First-principles data

Q: What does r²SCAN give for ordered W0.5Mo0.5O3 (space group Fm-3m) (+2.4% isotropic strain within the (001) plane)?
A: The strain energy Es is 27.62 meV atom⁻¹ and the mean in-plane normal stress in the tension-positive convention is 13.28 GPa.

Q: What does r²SCAN give for scandium zinc aluminum oxide (ScZnAlO4) (space group R3m) (-3.6% isotropic strain within the (0001) plane)?
A: The strain energy Es is 31.56 meV atom⁻¹ and the mean in-plane normal stress in the tension-positive convention is -13.88 GPa.